Computed values

[rev-vdW-DF2] unmodified copper (100), ordered monolayer of the phosphonic acid C2H7O3P (R-PO(OH)2 → RPO3H* + ½ H2, R = ethyl) (remark: this kind of calculation missed its lab check; at one density or more, a proton has passed between the heads, so the equation gives their average form): SAM packing density with the lowest energy per adsorbate (3.94 vs 4.51 vs 5.26) = 4.51 molecules/nm²
[r2SCAN+rVV10 on rev-vdW-DF2 geometries] bare ZrN(100), ordered monolayer of the phosphonic acid C6H7O3P (R-PO(OH)2 → RPO3H* + ½ H2, R = phenyl) (remark: this kind of calculation missed its lab check): SAM packing density with the lowest energy per adsorbate (3.18 vs 3.82 vs 4.77) = 4.77 molecules/nm²
[rev-vdW-DF2] clean RuAl(110) surface, ordered monolayer of the thiol C18H38S (R-SH → RS* + ½ H2, R = octadecyl) (remark: this kind of calculation missed its lab check; r2SCAN+rVV10's magnetism here may be an artefact): SAM packing density with the lowest energy per adsorbate (3.19 vs 3.99 vs 5.32) = 3.99 molecules/nm²
[r2SCAN+rVV10 on rev-vdW-DF2 geometries] bare Al(111), ordered monolayer of the thiol C10H5F17S (R-SH → RS* + ½ H2, R = 1H,1H,2H,2H-perfluorodecyl) (remark: this kind of calculation missed its lab check): SAM packing density with the lowest energy per adsorbate (2.42 vs 2.9 vs 3.63) = 3.63 molecules/nm²
[r2SCAN+rVV10 on rev-vdW-DF2 geometries] unmodified tantalum (110), ordered monolayer of the amine C8H19N (R-NH2 → RNH2*, R = octyl) (remark: this kind of calculation missed its lab check): SAM packing density with the lowest energy per adsorbate (3.72 vs 4.35 vs 5.21) = 3.72 molecules/nm²
[r2SCAN+rVV10 on rev-vdW-DF2 geometries] clean GaN(10-10) surface, ordered monolayer of the thiol C2H6S (R-SH → RS* + H*, R = ethyl, H* on a surface anion) (remark: this kind of calculation missed its lab check): SAM packing density with the lowest energy per adsorbate (2.43 vs 3.04 vs 4.06) = 3.04 molecules/nm²
[rev-vdW-DF2] pristine (110) surface of rutile TiO2, ordered monolayer of the sulfonic acid C12H26O3S (R-SO3H → RSO3* + H*, R = dodecyl, H* on a surface anion) (remark: this kind of calculation missed its lab check; sensitive to the slab's thickness; at one density or more, not every molecule is bonded to the surface; at one density or more, protons moved, so the layer isn't quite the equation's product): SAM packing density with the lowest energy per adsorbate (2.61 vs 3.49 vs 5.23) = 2.61 molecules/nm²
[BEEF-vdW on rev-vdW-DF2 geometries] OH-saturated 4H-SiC(0001), each outermost Si carrying one OH, ordered monolayer of the aminosilane C16H34F3NSi (O-H* + R-SiMe2(NMe2) → O-SiMe2R* + HNMe2, R = 12,12,12-trifluorododecyl) (remark: this kind of calculation missed its lab check; on the hexagonally stacked one of this polytype's two terraces; at one density or more, the reference surface relaxed to a lower form): SAM packing density with the lowest energy per adsorbate (2.04 vs 2.44 vs 3.05) = 2.04 molecules/nm²
[r2SCAN+rVV10 on rev-vdW-DF2 geometries] clean AlN(10-10) surface, ordered monolayer of the thiol C10H5F17S (R-SH → RS* + H*, R = 1H,1H,2H,2H-perfluorodecyl, H* on a surface anion) (remark: this kind of calculation missed its lab check; at one density or more, a packing with broken molecules is lower, so the layer may not last): SAM packing density with the lowest energy per adsorbate (2.16 vs 2.59 vs 3.24) = 2.16 molecules/nm²
[optB88-vdW on rev-vdW-DF2 geometries] bare Pt(111), ordered monolayer of the phosphonic acid C11H23O3P (R-PO(OH)2 → RPO3H* + ½ H2, R = undec-10-enyl) (remark: this kind of calculation missed its lab check; at one density or more, includes a rearrangement of the surface): SAM packing density with the lowest energy per adsorbate (3.75 vs 4.28 vs 5) = 5.00 molecules/nm²